DFT results

Crystal	Method	Remark	Reaction enthalpy at 298 K [kJ/mol]
the gas-phase reaction NiHI → Ni + HI	ωB97M(2)//PBE0-D3(BJ)	not checked against measurements; spin-orbit coupling is treated only roughly; a ground state's spin is unsure	205.8